First-principles data

Calculations on mercury molybdenum oxide (Hg2MoO4) in P2/c with r2SCAN yield a theoretical Kane parameter E_p for the transition across the lowest direct bandgap of 1.41 eV. With a fit to the RPA's screening (on r2SCAN's bands), we obtain for BN in Imm2 a screening parameter of 1.33 Å⁻¹. Calculations on calcium palladium phosphide (Ca3PdP2) in Pnma with r2SCAN yield a mean atomic volume of 22.6 Å³ per atom. With HSE06, we obtain for WTe3O12 in R-3 (temperature: 300) a κ_L,c (300 K, BTE, HSE06) of 37.02 W/mK.